## ζ′-Au5Sn, Cd at the Sn position (CdSn), 1 in 4
PBEsol results
remark: doubtful
substitutional energy: 0.02 eV